Computed values

r2SCAN+rVV10 gives Hg$_{2}$C$_{2}$P$_{3}$N in P2$_{1}$, No. 4 a mean distance from N to its nearest neighbour of 1.168 Å and a mean distance from P to its nearest neighbour of 1.683 Å.
r2SCAN+rVV10 gives mercuric cyanamide in P2$_{1}$/c, No. 14 a mean distance from N to its nearest neighbour of 1.234 Å.
GGA-PBEsol predicts that InGaAlBAs2N2 in P1 has a mean distance from N to its nearest neighbour of 1.450 Å.